an O vacancy near the interface of nitrided SiO2 on Si0.75Ge0.25(110) strained to Si, 3.4 Å into the amorphous SiO2 from interface 1, at a site bonded to 2 Si | HISS (remark: one site in one model; shallow levels aren't counted) | stable charge state q for EF anywhere in the Si0.75Ge0.25 band gap 0.00 e